Calculated properties

Compound, Space group, System, Theory, Remark, Result
cubic yttria, Ia3̄, "H–Hf defect pair (Hᵢ–Hf_Y), charge -1, spin 1/2, on the Y site with 6 O at a mean 2.28 Å, about C1 symmetry, nucleus: Y with 6 O at 2.24 to 2.39 Å, 3.81 Å from the atom with the most spin", PBEsol on HSE06 geometries, -, net spin on the atom (in its Voronoi cell) 0.121 electrons
α-quartz SiO2, P3221, "C on O's site next to interstitial Cu, net spin 1 μB at charge -2 and 0 μB at charge -3, in a metastable form at charge -2", HISS, one charge is never the lowest (negative U); an unsure charge correction; such values missed their lab check, emission width at 0 K (electron capture at charge -2) 0.69 eV; emission width at 0 K (hole capture at charge -3) 0.68 eV
α-MoO₃(010) following HBr adsorption on the bare surface to θ = 10.8 nm⁻², -, cell area 1.29 nm², r2SCAN+rVV10, "a rebuilt layer, which a real surface needn't reach; the slab may be too thin", mean Bader charge before the modification (surface O bonded to 1 H of the added atoms) -0.99 e; mean Bader charge after the modification (surface O bonded to 1 H of the added atoms) -1.17 e; mean length of the intact back bonds to Mo before the modification (surface O bonded to 1 H of the added atoms) 1.938 Å; mean length of the intact back bonds to Mo after the modification (surface O bonded to 1 H of the added atoms) 1.961 Å
formation of SiCl₂* and I* from adsorbed SiCl₂I on (010)-oriented ScSi with Sc/Si surface termination (Miller indices for c < a < b), -, -, harmonic transition-state theory on rev-vdW-DF2, this method missed its lab check on barriers; further bonds break past the saddle, "log10 of the forward rate constant in s⁻¹ (200 °C) 11.3; log10 of the forward rate constant in s⁻¹ (300 °C) 11.5; log10 of the forward rate constant in s⁻¹ (400 °C) 11.6; log10 of the backward rate constant in s⁻¹ (300 °C, per site at unit coverages) 0.7"
clean hexagonal 4H-SiC(112̄0), -, "surface Si atom (bonded to 3 C, and to C of the adsorbate; 0.1 Å above the adsorbate-free surface's top heavy atom) beside reacted InMe3 (split into CH3In (on C and Si), CH3 (on Si) and CH3 (on C)), surface coverage 0.93 nm⁻²", r2SCAN+rVV10, other products may be lower, shortest bond length Si-C 1.84 Å; longest bond length Si-C 1.93 Å; bond length Si-C (to the adsorbate) 1.89 Å
hydrogenated a-SiC containing 42 atom % H (Si₄₀C₄₄H₆₀ supercell), -, "reaction Si-H + H2S → Si-SH + H2 of one molecule with one Si-H bond, at one 1.48 Å bond picked as typical, with the attacked Si bonded to 1 H, 1 C and 2 Si, and the leaving H to 1 Si, at the transition state", r2SCAN+rVV10, the glass is a bond-switching model, imaginary wavenumber with the rest of the glass held still 66 cm-1; distance from the attacked Si to the leaving H 2.83 Å; distance from the attacked Si to the molecule's S 3.29 Å; distance from the molecule's S to the transferred H 2.47 Å; distance from the leaving H to the transferred H 0.75 Å
gaseous NbH5, -, name: niobium pentahydride, binary-encounter-Bethe (BEB) theory on G0W0 levels//ωB97X-D3(BJ), not checked against measurements, "electron-impact ionization rate coefficient (Maxwellian electrons, kT = 2 eV) 2.4e-16 m³/s; electron-impact ionization rate coefficient (Maxwellian electrons, kT = 3 eV) 2.1e-15 m³/s; electron-impact ionization rate coefficient (Maxwellian electrons, kT = 5 eV) 1.4e-14 m³/s; electron-impact ionization rate coefficient (Maxwellian electrons, kT = 10 eV) 6.6e-14 m³/s"
molybdenum, Im3̄m, "ledge along [1̄11] on the (211)-oriented surface, no reconstruction, monolayer-high", DFT (PBEsol), not checked against measurements; not resolved from the numerical error, step-step repulsion coefficient A (in an energy per length of A/w² for terraces of width w) -282 meV Å
HF₂⁻-mediated scission of the B–N bond in B(NH₂)₂–NHB(NH₂)₂ in water (boron nitride cluster model), -, "explicit solvation by 3 further H2O, 1 mol dm⁻³ etchant, by an associative mechanism", PBE0-D3(BJ)/SMD//B3LYP-D4, "this method missed its lab check; in ωB97M-V/SMD it lies below a neighboring minimum, so is no barrier from that side", "Gibbs energy of the second transition state relative to the separated reactants (H transfer, 25 °C) 49.3 kJ/mol; Gibbs energy of the third transition state relative to the separated reactants (H transfer, 25 °C) 44.5 kJ/mol"
"initially bare rutile SnO2(110), after adsorbing 3.1 HF per nm²", -, "removal of one surface atom as H2O(g), 1.29 nm² cell", r2SCAN+rVV10, not checked against measurements; an upper bound; sensitive to the slab's thickness, "removal energy (at the easiest site found, with any ligands taken from the surface) 3.74 eV"
NF₃ adsorbed on single-layer WS₂ without a substrate, -, "coverage 0.72 × 10¹⁴ cm⁻², molecular state", RPBE-D3//r2SCAN+rVV10, not checked against measurements, adsorption energy (negative if bound) -0.12 eV
GaP, F-43m, "interstitial Ni at the P core of the perfect 60° dislocation, Burgers vector 1/2⟨110⟩, line along ⟨110⟩, glide plane (111), core structure: glide set, with a 5/7 ring and a single period, one defect per 15.4 Å of line", HSE06 on r2SCAN geometries, not checked against measurements, "most stable charge state (at the core, Fermi level at mid-gap) 0.00 e; most stable charge state (in the bulk, Fermi level at mid-gap) 0.00 e; transition level above the bulk valence band (+2/0, at the core) 0.84 eV; transition level above the bulk valence band (+1/0, in the bulk) 0.70 eV"